DFT-r2SCAN gives the Ga2Sn2S5 (1 0 0) surface (Pna21) a γ_surf of 0.26 J/m².

DFT-r2SCAN predicts that Zr15GeO32 (I-42m) has a ρ_calc of 6.03 g cm⁻³, a signed distance to the hull of all other phases (positive above) of 32 meV/atom and an atomization energy per atom of 7.35 eV atom⁻¹.

the study of adsorption in HSE06 (starting from r²SCAN's structures) gives the (0001) surface of Co2Si5 (P-3m1) an E_ads(H) from HSE06 of -0.51 eV, an E_ads(S) from HSE06 of -0.13 eV and an E_ads(H) − E_ads(S) (HSE06) of -0.38 eV.

DFT-r2SCAN predicts that Ag13Zn2 (P-1) has a mean atomic volume of 17.2 Å³/atom.

a learned potential, on a structure that the potential relaxed and DFT didn't predicts that Sc3Ge3Te (Pmmn) has a MLIP-relaxed volume (no DFT relaxation) of 20.08 Å³/atom, a formation energy from a machine-learning potential on its own relaxed structure without DFT relaxation of -0.847 eV atom⁻¹ and a MLIP energy above competing phases (MLIP-relaxed structure, no DFT relaxation) of 55 meV/atom.

DFT-r2SCAN predicts that the (100) surface of In3Al5O12 (Ia-3d) (remark: may be polar) has a γ_surf of 2.03 J/m².

r²SCAN+rVV10 gives CsRbKSnBS5 (P-1) a calculated minimum direct band gap of 2.45 eV.

DFT-r2SCAN predicts that Ti15TeO32 (P1) has a ρ_calc of 4.42 g cm⁻³, a signed distance to the hull of all other phases (positive above) of 38 meV/atom and an atomization energy per atom of 6.55 eV atom⁻¹.

the study of a defect (r²SCAN, against HSE06's band edges, with one trapped carrier's self-interaction removed) gives S-site P (PS) in KScS2 (R-3m) a defect formation energy at mid-gap under the most favorable growth conditions of 1.19 eV.

DFT-HSE06 gives LiMgCdAlO4 (Pc) a calculated band gap E_g of 4.09 eV.

r²SCANh gives Ti15Sn4WO40 (P1) a maximum magnetic moment on an individual atom of 0.50 Bohr magnetons and a net magnetization of 0.04 T.

DFT-r2SCAN gives KIrPtSi2 (I-4m2) a magnetic moment per atom of 0.00 μB/atom.

DFT-HSE06 predicts that AgMgF3 (Pnma) has a calculated minimum direct band gap of 4.28 eV and a bandgap calculated with spin–orbit coupling (SOC) of 4.14 eV.

DFT-r2SCAN gives the rock salt MnN (1 0 0) surface a non-dissociative H2O adsorption energy with the r2SCAN functional of -0.37 eV.

r²SCANh predicts that Ca2Al2Ge2Te (P3m1) has a calculated minimum direct band gap of 0.81 eV, a bandgap calculated with spin–orbit coupling (SOC) of 0.43 eV, a ρ_calc of 3.93 g cm⁻³ and a signed distance to the hull of all other phases (positive above) of 60 meV/atom.

DFT-r2SCAN gives Cs3VO3(O2) (Cm) a mean atomic volume of 22.2 Å³/atom.

DFT-r2SCAN gives Co2Ni2Cu (P-3m1) a ρ_calc of 9.23 g cm⁻³, a signed distance to the hull of all other phases (positive above) of 31 meV/atom, an atomization energy per atom of 4.52 eV atom⁻¹ and a DOS(E_F) of 0.63 per eV per atom.

DFT-r2SCAN predicts that Sr2Hg5In (Pmmn) has a formation energy from the elements of -0.45 eV atom⁻¹.

r²SCAN+rVV10 predicts that OsSbTe (P21/c) has a ρ_calc of 10.88 g cm⁻³, a signed distance to the hull of all other phases (positive above) of -15 meV/atom and an atomization energy per atom of 4.77 eV atom⁻¹. As measured, OsSbTe (P21/c) has a density of 10.96 g/cm³ (arsenopyrite type, 298 K, X-ray density).

DFT-r2SCAN predicts that KHf3N4 (R-3m) has an area-averaged γ of the equilibrium crystal shape (ECS) of 0.92 J/m², a percentage area of the main crystallographic form in the equilibrium habit of 54 %, a flatness of the Wulff construction of 2.33, an elongation of the equilibrium crystal habit of 1, an ECS sphericity of 0.75 and a formation energy of a 5 nm nanoparticle of -1.538 eV atom⁻¹.

DFT-r2SCAN gives Tl3LuIn2Se6 (C2/m) a rigidity modulus of 22 GPa and a tensile modulus of 56 GPa.

PET-MAD, on structures that it relaxed and DFT didn't gives the (0001) surface of Zr2SnN (P63/mmc) (remark: on the Zr side of (0001), next to Zr) a co-adsorption energy of neighbouring H2O fragments from a machine-learning interatomic potential at its own optimised geometries of -3.23 eV.

DFT-r2SCAN gives HfZr3Si5Se (Cmcm) a bulk modulus B of 129 GPa.

DFT-r2SCAN predicts that Li2CaMgAl2N4 (P21/c) has an ε_elec from r2SCAN of 4.58.

DFT-r2SCAN predicts that CdGaON (P-3m1) has a rigidity modulus of 39 GPa and a tensile modulus of 106 GPa.

DFT-r2SCAN predicts that Zr16InC8Te7 (P-6m2) has a formation energy from the elements of -1.00 eV atom⁻¹.

DFT-r2SCAN gives Co16Al14SiB (Cmmm) a formation energy from the elements of -0.47 eV atom⁻¹.

r²SCAN+rVV10 predicts that Rb3TaSe4 (Pmn21) has a rigidity modulus of 6 GPa and a tensile modulus of 16 GPa.

DFT-r2SCAN predicts that NbAsO4 (P21/c) has a ρ_calc of 4.70 g cm⁻³, a signed distance to the hull of all other phases (positive above) of 30 meV/atom and an atomization energy per atom of 5.63 eV atom⁻¹.

DFT-r2SCAN predicts that Zr3N4 (C2/m) (no spin) has a formation energy from the elements of -1.60 eV atom⁻¹.

DFT-r2SCAN predicts that Mn2ZnN (Cmcm) has a magnetic moment per atom of 0.00 μB/atom.

DFT-r2SCAN predicts that La4Ti3O12 (P-1) has a formation energy from the elements of -3.62 eV atom⁻¹.